Task: estimate the MACE-MPA-0+D3(BJ) (machine-learned potential) result for Ba4Bi2S in I4/mmm (remark: without LO-TO splitting).
Answer: top optical phonon 256 cm⁻¹

Q: What does GGA-PBEsol give for CsMg4SbP2 in P4/mmm (remark: without LO-TO splitting)?
A: The top optical phonon is 326 cm⁻¹.